FeCo4PdPt5Cu (Pm) by r²SCAN+rVV10 (remark: doubtful: it includes the strain energy of another functional's geometry) => E_mix (ref. FeCo4Pt6Cu and FeCo4Pd6Cu, both Pmm2) -4.490 meV per atom